Calculated properties

hexagonal GaN, N self-interstitial, charge +2, spin 1/2, about C1 symmetry, nucleus: Ga with 4 N at 1.87 to 2.12 Å, 2.12 Å from the atom with the most spin
functional: PBEsol on HSE06 geometries
e²qQ/h for ⁶⁹Ga: 84.2 MHz
Voronoi spin population of the atom: 0.005 electrons

InGaZnO4 (P2/m), interstitial F next to interstitial F, Ga and Zn ordered in rows, charge -1, spin 1/2, about Cs symmetry, nucleus: Ga with 1 F at 1.89 Å and 5 O at 1.91 to 2.11 Å, 1.91 Å from the atom with the most spin, mean of 2 alike
functional: PBEsol on HSE06 geometries
remark: this charge is never the stable one
e²qQ/h for ⁶⁹Ga: -23.7 MHz
Voronoi spin population of the atom: -0.005 electrons

beta-Ga2O3, O self-interstitial, charge +1, spin 1/2, about C1 symmetry, nucleus: Ga with 4 O at 1.79 to 2.05 Å, 2.39 Å from the atom with the most spin
functional: PBEsol on HSE06 geometries
e²qQ/h for ⁶⁹Ga: 72.7 MHz
Voronoi spin population of the atom: -0.001 electrons